Formula & System & Functional & Remark & Result \\
\hline
uncovered (0001) face of ruthenium & N atom (in NH; bonded to H, and to 3 Ru of the surface) of the adsorbed product of the step NH2* → NH* + H* (earlier: NH2 is adsorbed alone), surface coverage 0.99 nm⁻² & PBEsol ΔSCF on r2SCAN+rVV10 geometries & not checked against measurements; the product may have lower forms & N 1s chemical shift from nitrogen bonded to 3 H in the free NH3 molecule, vacuum-referenced by adding the adsorbate-free surface's work function -2.48 eV \\
clean (100)-oriented TiN surface & reaction WF6 → WF5* + F* at a full inhibitor layer of acetic acid (bound by AcOH → C2H3O2* + ½ H2; 5.6 per nm²), at a gas pressure of 10 Pa, in a 1.78 nm² simulation cell & transition-state theory on r2SCAN+rVV10 & not checked against measurements; from a constrained structure, not a true saddle; its electronic state is in doubt; other bonds change too; the adsorbed precursor is ionized, so this holds only at about one per cell; the inhibitors move aside, over an unknown barrier; the product can fall back, so it assumes a further step that takes 1 s; with estimated vibrations & log10 of the site-normalized net reaction rate in s⁻¹ at 250 °C, with competing channels neglected -5.9; log10 of the site-normalized net reaction rate in s⁻¹ at 400 °C, with competing channels neglected -7.5; log10 of the site-normalized net reaction rate in s⁻¹ at 550 °C, with competing channels neglected -8.5 \\
TS1 (SiF3-OSi(OH)F2 + H3PO4, Si–O cleavage, SiO2 cluster model, aq.) & 3 further explicit waters, etchant at 1 mol/L, associative path; at this point: Si-O forms and H transfer & ωB97M-V/SMD//B3LYP-D4 & the vibrations don't confirm a saddle & Wiberg bond order (WBO) of the silicon–oxygen bond to the leaving group 0.73; intrinsic atomic orbital (IAO) charge on the Si center 2.10 e; intrinsic atomic orbital (IAO) charge of the departing oxygen -1.02 e; Wiberg bond order (WBO) of the forming silicon–oxygen bond 0.18 \\
Mn segregated at the fcc Cu Σ5 (210)[001] symmetric tilt GB & substitutional (Cu replaced), solute loading 7.0 atoms per nm² & r2SCAN + Landauer transport & this method missed its lab check on pure metals' clean boundaries; what a magnetic solute adds depends strongly on the functional; may not be converged & spin-up channel area-specific resistance 0.369 fΩ m²; spin-down resistance-area product 0.885 fΩ m² \\
hexafluorobutadiene adsorbed on bare monoclinic HfO2(-111) & coverage 0.76 per nm², intact & ωB97M-V//r2SCAN+rVV10 & not checked against measurements; at best metastable, as a reacted form is lower in r2SCAN+rVV10 & adsorption energy (negative if bound) -2.19 eV \\
near-interface N_O plus F in an a-Al2O3/a-InGaZnO4 stack & 2.5 Å into the a-InGaZnO4 from interface 1 & HSE06 & one site in one model & net spin magnetic moment in charge state 0 0.00 Bohr magnetons \\
a-Si3N4 with 4.3 NH2/nm² and 4.3 NH/nm² & reaction [C5H7O2]* + MoCp2H2 → H* + [C5H7O2]MoH(C5H5)2 (MoCp2H2 = bis(cyclopentadienyl)dihydridomolybdenum) at a full inhibitor layer of acetylacetone (enol) (bound by Hacac + NH2* → C5H7O2* + NH3; 3.4 per nm²), at a gas pressure of 10 Pa, in a 1.16 nm² simulation cell & transition-state theory on optB88-vdW//r2SCAN+rVV10 & not checked against measurements; a structure isn't fully relaxed; from a constrained structure, not a true saddle; its edge-sharing tetrahedra may be unusually reactive; one patch of a glass that a learned potential made; the slab has a lower form; with estimated vibrations & Arrhenius activation energy Ea with the adsorbed state as initial state, T = 250 °C 6.20 eV; log10 k_fwd (k_fwd in s⁻¹, adsorbed reactant) at 250 °C -48.2; lg of the reactive collision probability at the surface at 250 °C -58.4 \\
an isolated pair of neutral Ne and Sc atoms & lowest electronic state found, the interaction energy over the bare nuclei's repulsion & scalar-relativistic r2SCAN & not checked against measurements & Coulomb screening factor for atoms 0.4 Å apart 0.128; Coulomb screening factor for atoms 0.45 Å apart 0.106; Coulomb screening factor for atoms 0.5 Å apart 0.0858; Coulomb screening factor for atoms 0.6 Å apart 0.0564; Coulomb screening factor for atoms 0.7 Å apart 0.0386; Coulomb screening factor for atoms 0.8 Å apart 0.0277 \\